First-principles data

amorphous MoO3 with 4.1 OH per nm² (a model of molybdenum's native oxide), reaction HfCp2Me2 → Hf(C5H5)2Me* + Me* (HfCp2Me2 = bis(cyclopentadienyl)dimethylhafnium), 1.46 nm² cell / rev-vdW-DF2//r²SCAN+rVV10 (remark: r2SCAN+rVV10 missed its lab check on barriers; from a constrained structure, not a true saddle; one patch of a glass that a learned potential made) / activation barrier (from the adsorbed state) 0.78 eV / transition-state energy (relative to the separated reactants) 0.01 eV
Cl-covered Si(001)-2×1, reaction Si2H6(g) + Cl* → SiH3* + SiH3Cl(g) (exchange with a surface group; the two bonds swap partners) at a surface Ge atom next to Si, surface supercell of 2.36 nm² / RPBE//r²SCAN+rVV10 (remark: not checked against measurements) / activation barrier (from the adsorbed state) 2.93 eV / transition-state energy (relative to the separated reactants) 3.09 eV / reverse barrier (from the adsorbed products) 2.37 eV